Simulation summary

- HfB2 (P6/mmm, #191), Os diffusion via vacancies, on Hf's site, paired with a vacancy of Hf: PBEsol on r²SCAN geometries (remark: not checked against measurements; an upper bound; activation energies built on it missed their lab check) migration barrier (within the (001) plane) 5.85 eV, upper bound on the migration barrier (in all three dimensions) 9.19 eV, top of the highest hop in which the guest moves (above the lowest guest-vacancy pair) 4.86 eV
- cubic GaAs, Ir interstitial defect, charge +2, spin 1/2, about Cs symmetry, nucleus: As with 4 Ga at 2.45 to 2.46 Å, 6.16 Å from the atom with the most spin, mean of 2 alike: DD-PBE0 on HSE06 geometries quadrupole coupling eQVzz/h of ⁷⁵As 13.8 MHz, net spin on the atom (in its Voronoi cell) 0.018 electrons
- non-crystalline In–Ga–Zn oxide with [In]:[Ga]:[Zn] = 3:2:1, Ga atom (bonded to 4 O; 3.63 Å from the defect) at an O vacancy holding one H (charge -1; as H on metal; the missing O was bonded to 2 In, 1 Ga and 1 Zn; nearest metals Ga at 1.6 Å, In at 2.1 Å, In at 2.2 Å, Zn at 2.9 Å and Zn at 3.0 Å): HSE06 on r²SCAN geometries (remark: such values missed their lab check; a learned potential made the glass; it may ionize in a larger cell; metals trap two of the electrons, and in HSE06 such forms are almost never as stable as charge +1) quadrupole coupling C_Q of ⁷¹Ga -10.9 MHz
- baddeleyite (ZrO2), defect pair of a substitutional Ge impurity at the Zr site and a substitutional Y impurity at the Zr site, charge -1, atom: Ge with 6 O at 1.85 to 2.11 Å, part of the defect: PBEsol ΔSCF on r²SCAN geometries (remark: such values missed their lab check) core-level Ge 2p binding-energy shift (relative to Ge on Zr's site at charge 0) -0.23 eV
- sinoite (Si2N2O), defect pair of a N-on-O antisite and a N-on-O antisite, charge -1, spin 1/2, about Cs symmetry, nucleus: N with 3 Si at 1.72 to 1.73 Å, 2.76 Å from the atom with the most spin, mean of 2 alike: r²SCAN on HSE06 geometries (remark: this charge is never the stable one) quadrupole coupling eQVzz/h of ¹⁴N -1.90 MHz, net spin on the atom (in its Voronoi cell) 0.033 electrons
- a single Co adatom on Cu(111) with Ag in a quarter of its top layer: r²SCAN+rVV10 (remark: the added element's arrangement is assumed) distance to the nearest Cu atom (at the easiest hop's saddle) 2.22 Å, height above the clean surface's outermost atom (at the easiest hop's saddle) 1.55 Å, Bader charge (at the easiest hop's saddle) 0.24 e, magnitude of its Hirshfeld spin moment (at the easiest hop's saddle) 2.11 μB
- gaseous PtI, name: platinum monoiodide: binary-encounter-Bethe (BEB) theory on G0W0 levels//ωB97X-D3(BJ) (remark: not checked against measurements) peak total electron-impact ionization cross section 13.3 Å², electron energy at the peak of the ionization cross section 60 eV
- amorphous InGaZnO4 with 6.9 OH per nm², N atom (in C12H33HfN4; bonded to 2 C and Hf; one of 2 alike) of reacted Hf(NEtMe)4 (turned into C12H33HfN4 (with H from the slab, on Ga and O)), coverage 0.43 per nm²: r²SCAN on r²SCAN+rVV10 geometries (remark: one small patch, and a learned potential made the glass; the surface is metastable, as it has a lower form; other products may be lower) Bader charge of N (ground state) -1.29 e, Bader charge of N (with the core hole, counting its charge) -1.20 e, adsorbate's gain of Bader electrons with the core hole (which overstates the charge transfer) 0.17, range of the initial-state N 1s shifts over the like atoms (highest less lowest) 0.07 eV
- a single Pt adatom on Mg(0001): r²SCAN+rVV10 (remark: the adatom is metastable, as it's lower once it enters or rearranges the surface) distance to the nearest Mg atom (at its lowest site) 2.45 Å, height above the clean surface's outermost atom (at its lowest site) 1.38 Å, magnitude of its Hirshfeld spin moment (at its lowest site) 0.00 μB
- non-crystalline In–Ga–Zn oxide with [In]:[Ga]:[Zn] = 1:2:1, In atom (bonded to 5 O; 3.29 Å from the defect) at an O vacancy holding one H (charge +1; as H on metal; the missing O was bonded to 1 In and 2 Ga; nearest metals Ga at 1.8 Å, Ga at 2.2 Å, In at 3.3 Å, In at 3.4 Å and Ga at 3.5 Å): r2SCAN (remark: such values missed their lab check, which had only other elements; a learned potential made the glass) quadrupole coupling C_Q of ¹¹⁵In 292 MHz, field-gradient asymmetry η 0.43
- non-crystalline In–Ga–Zn oxide with [In]:[Ga]:[Zn] = 2:1:2, In atom (bonded to 4 O at 2.03 to 2.18 Å), defect-free, quenched sample 6: HSE06 on r²SCAN geometries (remark: such values missed their lab check, which had only other elements; a learned potential made the glass) quadrupole coupling C_Q of ¹¹⁵In 251 MHz
- amorphous ternary oxide containing gallium and zinc in a mole ratio of 5 to 1, O atom (bonded to 2 Ga and 1 Zn; 3.31 Å from the defect) at an O vacancy (charge 0; the missing O was bonded to 3 Ga; nearest metals Ga at 1.5 Å, Ga at 1.5 Å, Ga at 2.4 Å, Ga at 2.9 Å and Ga at 3.3 Å): HSE06 on r²SCAN geometries (remark: such values missed their lab check; a learned potential made the glass) quadrupole coupling C_Q of ¹⁷O 4.80 MHz
- 4H-SiC, defect pair of a substitutional Sc impurity at the Si site and an O interstitial defect, 4H polytype, charge -3, on the Si site with 4 C at 1.88 to 1.89 Å: r2SCAN Bader charge of C (mean over 3 atoms 2.1 Å from the defect's centre) -2.64 e, Bader charge of Si (mean over 3 atoms 2.3 Å from the defect's centre) 2.81 e, Bader charge of C (one atom 2.9 Å from the defect's centre) -2.70 e, Bader charge of C (mean over 2 atoms 3.0 Å from the defect's centre) -2.71 e, Bader charge of C (one atom 3.1 Å from the defect's centre) -2.70 e, Bader charge of Si (mean over 2 atoms 3.3 Å from the defect's centre) 2.74 e
- amorphous ternary oxide containing indium and gallium in a mole ratio of 2 to 1, In atom (with a share of the trapped electrons; neighbours O at 2.18, 2.18, 2.18 and 2.21 Å; nearest metal In at 2.82 Å; 1.88 Å from the defect) at an O vacancy with one H 2.6 Å away (charge -1; as H on metal; the missing O was bonded to 2 In and 1 Ga; the metals nearest to the vacant site are In at 1.4 Å, In at 1.9 Å, Ga at 2.2 Å, In at 3.4 Å and In at 3.4 Å): r2SCAN (remark: a learned potential made the glass; metals trap two of the electrons, and in HSE06 such forms are almost never as stable as charge +1) gain of s electrons in the atom's sphere (relative to the same atom without the defect) 0.10
- cyclo[C(CH2CH3)CH2CH2CH2CH2](ads) → cyclo[C(CH2CH3)CH2CH2CH2CH](ads) + H(ads) over Al-terminated NiAl (100): RPBE//rev-vdW-DF2 activation barrier from the adsorbed reactant 1.01 eV
- GaN (F-43m), in tension along [100], other stresses relaxed: r2SCAN transverse strain (perpendicular to the load and to [010], at 15% tensile strain) -4.0 %, transverse strain (perpendicular to the load and to [010], at 17.5% tensile strain) -4.4 %, transverse strain (perpendicular to the load and to [010], at 20% tensile strain) -4.7 %, transverse strain (perpendicular to the load and to [010], at 22.5% tensile strain) -5.0 %, transverse strain (perpendicular to the load and to [010], at 25% tensile strain) -5.1 %, transverse strain (perpendicular to the load and to [010], at 27.5% tensile strain) -5.3 %
- rutile GeO2 (P42/mnm, #136), defect pair of a substitutional As impurity at the Ge site and a substitutional Si impurity at the Ge site, charge 0, spin 1/2, about C2v symmetry, nucleus: As with 6 O at 1.94 to 1.95 Å, part of the defect and with the most spin: HSE06 (remark: this charge is never the stable one) quadrupole coupling eQVzz/h of ⁷⁵As -25.5 MHz, field-gradient asymmetry η 0.63, net spin on the atom (in its Voronoi cell) 0.285 electrons, net s spin on the atom (in its PAW sphere) 0.321 electrons, net p spin on the atom (in its PAW sphere) -0.012 electrons, net d spin on the atom (in its PAW sphere) -0.002 electrons
- the reaction SiCl3* → SiCl2* + Cl* on Ni-terminated δ-Ni2Si(100) (axes b < a < c) precovered with 13.4 Si per nm², 1.05 nm² cell: RPBE//rev-vdW-DF2 (remark: the barrier may be too high, as the path starts above the reactants' lowest state; the saddle has no imaginary mode on a rigid slab; the surface itself rearranges) energy of the transition state less that on the clean surface, both relative to the gas 0.74 eV
- HCO* on CO-precovered Ru(10-15), 8.9 CO nm⁻², 1.35 nm² cell: rev-vdW-DF2 (remark: this method missed its lab check on clean surfaces; the layer rearranges into a higher form than its reference, and a lower one may exist; the search may have missed a lower arrangement of the layer) formation energy (against CH4(g), H2O(g) and H2(g)) 1.37 eV, change in adsorption energy from the clean surface (positive if weaker) 0.74 eV
- overall reaction 5 Ti(C6H6)2(g) + 3 SiH3N(CH3)2(g) → Ti5Si3(s) + 10 C6H6(g) + 3 CH3NCH2(g) + 6 H2(g): RPBE//rev-vdW-DF2 (remark: this method missed its lab check, putting depositions too far uphill) electronic reaction energy -4.71 eV, reaction free energy with each gas at 1 bar (200 °C) -12.02 eV, reaction free energy with each gas at 1 bar (300 °C) -13.42 eV, reaction free energy with each gas at 1 bar (400 °C) -14.81 eV
- hydroxylated α-Al2O3(1-102), with 4.1 terminal OH and 4.1 bridging OH per nm², after adsorbing 6.6 HCl per nm², 1.22 nm² cell: r²SCAN+rVV10 (remark: a rebuilt layer, which a real surface needn't reach; the starting surface has a lower form) mean Bader charge before the modification (surface Al bonded to 1 Cl of the added atoms) 2.59 e, mean Bader charge after the modification (surface Al bonded to 1 Cl of the added atoms) 2.58 e, mean length of the intact back bonds to O before the modification (surface Al bonded to 1 Cl of the added atoms) 1.889 Å, mean length of the intact back bonds to O after the modification (surface Al bonded to 1 Cl of the added atoms) 1.923 Å
- Mo(110), with half a layer of O in threefold hollows (2×1), band of the bend of NH bonded to two Mo and N (the lower in wavenumber of 2 such; one mode per cell) at the reacting site after the step N2H4 → NHNH2* + H* (N2H4 dissociates at a bond to H), 1.1 nm² cell: rev-vdW-DF2 (remark: such values missed their lab check in r2SCAN+rVV10; the product may have lower forms) harmonic wavenumber 725 cm-1
- CH2(ads) on Ni2Al3(10-11) with Al termination: r²SCAN+rVV10//rev-vdW-DF2 (remark: the same calculation in rev-vdW-DF2 missed its lab check) formation energy (against CH4(g) and H2(g)) 0.30 eV
- bulk diffusion of Zn in fcc Rh: r2SCAN (remark: this method missed its lab check) energy of the substitutional Zn above the most stable state of Zn there 0.00 eV, energy of the pair of substitutional Zn and a vacancy on Rh sites above the most stable state of Zn there 1.78 eV
- β-ZrF4(100) with one added ZrF4 unit, reaction Zr* + F* + NH3(g) → Zr(NH2)* + HF(g) at the added Zr atom (originally bonded to 6 F), 1.54 nm² cell: ωB97M-V//r²SCAN+rVV10 (remark: not checked against measurements) reaction energy of the ligand's uptake 0.73 eV
- intermediate of the gas-phase ligand exchange PtF6 + SiH3N(CH3)2 → Pt(N(CH3)2)F5 + SiH3F, triplet, whose only reacting bonds are the old Pt-F and the new Si-F: PW6B95-D3(BJ)//ωB97X-D3(BJ) (remark: not checked against measurements; strong spin-orbit coupling is left out) enthalpy at 298 K relative to the separated reactants -285.5 kJ/mol
- BN (P63/mmc, #194), layered hexagonal structure, in tension along [2-1-10], other stresses relaxed: r²SCAN+rVV10 (remark: past the first instability in r2SCAN+rVV10) transverse strain (along [0001], at 40% tensile strain) -15.0 %
- HfZrO4 (Pc, #7), defect pair of a substitutional La impurity at the Zr site and a substitutional Ta impurity at the Hf site, polar orthorhombic phase, Hf and Zr in alternate (001) planes, charge -1, spin 1/2, about C1 symmetry, nucleus: O with 1 Ta at 2.14 Å, 2 Zr at 2.14 to 2.29 Å and 1 Hf at 2.20 Å, 2.14 Å from the atom with the most spin: DD-PBE0 on HSE06 geometries isotropic ¹⁷O hyperfine coupling a 1.45 MHz, axial ¹⁷O hyperfine coupling b (A∥ = a + 2b) -3.20 MHz, net spin on the atom (in its Voronoi cell) 0.038 electrons
- InP (F-43m, #216), periodically ordered alloy containing 1 Al_In per 8 In lattice sites, neutral In7AlP8 cell of symmetry F-43m, in tension along [111], other stresses relaxed: r2SCAN volume change (at 15% tensile strain) 10.4 %, volume change (at 16.3% tensile strain) 11.7 %, volume change (at 17.5% tensile strain) 12.8 %, volume change (at 18.8% tensile strain) 14.3 %, volume change (at 20% tensile strain) 15.7 %
- gaseous Mg(OH)(dmap), name: (1-dimethylamino-2-propoxo)(hydroxo)magnesium: binary-encounter-Bethe (BEB) theory on Hartree-Fock orbitals with an ωB97M-V threshold (remark: not checked against measurements) electron energy at the peak of the ionization cross section 80 eV
- single Sn adatom at an A step (with a square microfacet) of Hf(0001): transition-state theory on r²SCAN+rVV10 with PBEsol's prefactor (remark: this method missed its lab check on barriers; the slab's magnetism may be an artefact; the prefactor is assumed, and may be tenfold off) rate per path of descending the step by exchange (25 °C) 220000 s⁻¹, rate per path of descending the step by exchange (100 °C) 5.3e+06 s⁻¹, rate per path of descending the step by exchange (250 °C) 2e+08 s⁻¹, rate per path of descending the step by exchange (400 °C) 1.5e+09 s⁻¹
- Cl interstitial in amorphous In-Ga-Zn-O (In:Ga:Zn = 2:3:1), at a site where it rests at charge -1 as a chloride ion, with Cl bonded to In at 2.55 Å, In at 2.76 Å, Fermi level at the conduction band minimum, against ½Cl2: HSE06 (relaxed in HSE06) (remark: a learned potential made the glass; not checked against measurements; one site in one model; includes a lasting rearrangement of the glass) formation energy (charge -1) -0.59 eV